The (100) facet of CoNiSi in Pnma (7.4 Å slab) was studied in DFT (PBEsol), where its work function equals 4.44 eV.

Within DFT (PBE), the (111) surface of fluorite-type CoSi2 in Fm-3m (12.3 Å film) (remark: doubtful: it includes the strain energy of another functional's geometry) is found to have a surface formation energy of 1.47 J/m².

Within DFT (PBEsol), a neutral S vacancy in RbLaS2 in R-3m (28-atom cell) (remark: doubtful: the moment doesn't fit the electron count, so bands are partly filled on this k-mesh) is found to have a net spin magnetization integrated over the cell of 1.53 μB and a largest atomic spin magnetic moment of 0.057 μB.

The (001) facet of AuCuFe2Bi2 in P-4m2 (7.6 Å slab) was studied in DFT (PBEsol), where its magnetic moment per atom equals 0.94 μB/atom.

TaNbP2 in Pc was studied in r2SCAN meta-GGA, where its V/N equals 15.8 Å3/atom.

The (010) surface of Hf2TiC3 in Cmmm (6.8 Å film) was studied in DFT (PBEsol), where its work function equals 4.26 eV.

The (10-10) facet of Hf2ZrC3 in P-3m1 (5.7 Å slab) was studied in WC (remark: doubtful: it includes the strain energy of another functional's geometry), where its surface formation energy equals 4.12 J/m².

Within PET-OMat-S (machine-learned potential), Mo_V in Hf2VTiSi4 in Pm (1 in every 4 substituted) is found to have a substitutional energy of 0.13 eV.

InBi in Immm was studied in DFT (PBE), where its computed band gap equals 0.00 eV.

Within vdW-DF, the (001) facet of FeCoNi in P2/m (12.2 Å slab) is found to have an average DOS within approximately ±0.2 eV of the Fermi level of 0.907 states/eV per atom, a spin polarization P close to the Fermi level of -67.51 % and a largest atomic spin magnetic moment of 2.825 μB.

A neutral Zn vacancy (site 1 of 2) in MgCd2Zn2Te5 in Cm (30-atom cell, from the pure elements) was studied in r2SCAN+rVV10 (remark: doubtful), where its energy of formation equals 2.76 eV.

Co_Ti in α-TiCl3 (25% Co substitution) was studied in rev-vdW-DF2, where its lattice parameter along the a axis equals 5.968 angstrom, its lattice parameter c equals 17.19 angstrom, its average nearest-neighbor distance at the 6-coordinate dopant site equals 2.402 angstrom and its volume change per atom equals -0.854 %.